Sr-doped polar orthorhombic Hf0.5Zr0.5O2 (Pca2₁) with Sr on 3.12% of cation sites and charge-compensating vacancies on 1.56% of O sites, (111) layer, -3% biaxial strain, one quasi-random Zr16Hf15SrO63 structure, lowest polarization-inversion path found with no constraint on the path, 32 formula units by HSE06 on r2SCAN+rVV10 geometries -> calculated band gap (at the transition state) 5.25 eV
rhombohedral lanthanum aluminium oxide in R-3c, Ca on the La site adjacent to an O vacancy, most favourable atomic arrangement for each defect charge by DD-r2SCAN (remark: rough, as the host's stress is far from linear; the pair may not be bound; not checked against measurements) -> relaxation volume (charge -1, Fermi level at the valence band top) -3.2 Å³, relaxation volume (charge -1, Fermi level at the conduction band bottom) -1.8 Å³, slope of the formation energy with tensile biaxial strain in the (001) plane (charge -1, Fermi level at the valence band top) 81 meV/%, slope of the formation energy with tensile strain under uniaxial stress along [100] (charge -1, Fermi level at the valence band top, minimum over orientations) -30 meV/%, slope of the formation energy with tensile strain under uniaxial stress along [100] (charge -1, Fermi level at the valence band top, maximum over orientations) 44 meV/%
bare (111)-oriented copper surface, surface Cu atom (bonded to 9 Cu, and to Al of the adsorbate; level with the adsorbate-free surface's top heavy atom; one of 3 alike) beside intact adsorbed Al2Cl6, surface coverage 1.14 nm⁻² by RPBE ΔSCF on r2SCAN+rVV10 geometries (remark: its lab check passed, but had no case like this; partly dissociated, with a bond stretched by over 18%; at best metastable, as a reacted form is lower) -> core-level Cu 2p3/2 binding energy (from the Fermi level, calibrated to one measured line) 932.79 eV, core-level Cu 2p3/2 binding-energy shift (relative to the substrate's own line) -0.02 eV
loss of one N atom from adsorbed N2O to the Ir(111) surface, leaving NO* and N*, at an oxygen precoverage of 9.7 atoms per nm², simulation cell of 1.03 nm² in the surface plane by rev-vdW-DF2 (remark: this method missed its lab check on clean surfaces' barriers; the layer rearranges into a higher form than its reference, and a lower one may exist; the search may have missed a lower arrangement of the layer) -> activation barrier from the adsorbed reactant 1.37 eV, reverse activation barrier from the separately adsorbed products 0.74 eV, energy of the transition state relative to the gas-phase reactant 1.15 eV